Bi2 Cd1 O6 Pb1 [R3] by DFT (r2SCAN) -> electronic permittivity by r2SCAN 6.21
Nb6 O26 Si4 Sr3 [P31m] by DFT (r2SCAN) -> electronic permittivity by r2SCAN 3.98
Ba2 H3 N1 O6 [P-62m] by DFT (r2SCAN) -> electronic permittivity by r2SCAN 2.78
As1 Br3 Ca3 [Pm-3m] by DFT (r2SCAN) -> electronic permittivity by r2SCAN 4.64